Simulation summary

crystal  case  theory  remark  result
hcp Ru(10-10) roughened by 0.25 monolayer of its own atoms on random lattice sites  mean of 2 samples, cut with its top layer 0.78 Å above the next, 92 Å² surface cell  PBEsol + Boltzmann transport  the same calculation in r2SCAN missed its lab check  1 - p (0 for a specular surface) 0.847; current-direction-averaged slope of film resistivity versus inverse thickness per surface, thick-film limit 5.74 μΩ cm nm; thickness-normalized surface resistivity contribution, Δρ·t per surface, thick film, [1-210] current direction 7.79 μΩ cm nm; thickness-normalized surface resistivity contribution, Δρ·t per surface, thick film, [0001] current direction 3.70 μΩ cm nm
annealed fcc Ir(100) surface with 14.4 randomly deposited O atoms per nm²  mean of 2 samples, 118 Å² surface cell  PBEsol + Boltzmann transport  the same calculation in r2SCAN missed its lab check  1 - p (0 for a specular surface) 0.768; (ρ_film − ρ_0)·t/2 for a thick film with two identical surfaces 5.64 μΩ cm nm
H/θ-CuAl2(110) (Al termination, 1 adatom/cell)  cut with its top layer 1.35 Å above the next (Al) layer, termination variant 1, 163 Å² surface cell  LAK + Boltzmann transport  the same calculation in r2SCAN missed its lab check on pure metals  1 - p (0 for a specular surface) 0.446; current-direction-averaged slope of film resistivity versus inverse thickness per surface, thick-film limit 5.99 μΩ cm nm; thickness-normalized surface resistivity contribution, Δρ·t per surface, thick film, [001] current direction 4.78 μΩ cm nm; thickness-normalized surface resistivity contribution, Δρ·t per surface, thick film, [1-10] current direction 7.20 μΩ cm nm; per-defect diffuse scattering cross section 8.9 Å²; Δ(ρt) relative to the clean surface, per defect per nm² 1.20 μΩ cm nm